Calculated properties

formula  symmetry  functional  elastic constant C<sub>44</sub> [GPa]  Poisson's ratio (Voigt–Reuss–Hill average)  longitudinal acoustic velocity (polycrystalline average) [km/s]  speed of sound (shear waves, polycrystal) [km/s]  θ<sub>D</sub> from elastic constants [K]
NbRu<sub>5</sub>PtAl<sub>5</sub>  I-4m2  SevenNet-l3i5 (machine-learned potential)  70.23  0.362  5.723  2.659  368.4